DFT results

compound  space group  case  functional  remark  ω_max(Γ) [cm^-1]
Pt2Cu3Au3  Pm  Pm order with 43% unlike pairs  EAM (force field)  without LO-TO splitting  201
FePt₄Ni₂Pd  #6  -  SevenNet-0 (machine-learned potential)  without LO-TO splitting  213
SrZrTeO₆  #149  -  N12  without LO-TO splitting  680
SrMoSe₃  #221  -  GGA-PBEsol  without LO-TO splitting  242